Simulation summary

diffusion of ruthenium atoms along the Σ9 coincidence-site-lattice symmetric tilt boundary (221)[1-10] in fcc rhodium by r²SCAN (remark: this method missed its lab check) => [1-10] diffusion activation energy, migration plus any defect formation 2.45 eV, [11-4] diffusion activation energy, migration plus any defect formation 2.45 eV
diffusion of tungsten along a Σ7 (321)[-111] symmetrical tilt grain boundary in face-centered cubic iridium by RPBE (remark: the same calculation in r2SCAN missed its lab check) => [-111] diffusion activation energy, migration plus any defect formation 2.73 eV, [1-45] diffusion activation energy, migration plus any defect formation 2.73 eV, minimum activation energy over directions, referenced to bulk diffusion -1.85 eV, Q$_{gb}$ − Q$_{v}$ + E$_{seg}$ (minimum over directions, E$_{seg}$ < 0 for segregation) -1.86 eV